First-principles data

LAK run on interstitial oxygen in an m-HfO2(010) stack contacted on both sides by Pt(111) electrodes, 1.9 Å from the terminating plane of the electrode at interface 2, density per area 9.4×10¹³ cm⁻² (remark: one site in one model; run without spin; only its sign was checked against measurements) finished: change in n-type Schottky barrier height, ΔSBH_n (positive with rising EWF) = 0.20 eV
PBEsol run on Hf site occupied by La in a stack of amorphous HfO2 between two W(110) contacts with an extra 6.2 O per nm², 2.7 Å from the electrode's outer plane at interface 1, at a site bonded to 7 O, 8.8×10¹³ per cm² (remark: one site in one model; includes a wider rearrangement of the stack; another form of the defect shifts it differently; only its sign was checked against measurements) finished: change in n-type Schottky barrier height, ΔSBH_n (positive with rising EWF) = 0.43 eV
LAK run on C substituting for N in a TiN(001)/monoclinic ZrO2(010)/TiN(001) stack carrying 5.5 extra O atoms per nm², at interface 1, in the electrode monolayer next to the oxide, with 5 Ti–defect bonds, 9.2×10¹³ cm⁻² (remark: one site in one model; only its sign was checked against measurements) finished: change in n-type Schottky barrier height, ΔSBH_n (positive with rising EWF) = 0.06 eV
HSE06 run on O-for-N substitution in a monoclinic HfO2(010) stack with TiN(001) electrodes on both sides, 6-fold Ti-coordinated site in the electrode, 4.2 Å from interface 2, 9.4×10¹³ cm⁻² (remark: one site in one model; only its sign was checked against measurements) finished: change in n-type Schottky barrier height, ΔSBH_n (positive with rising EWF) = 0.01 eV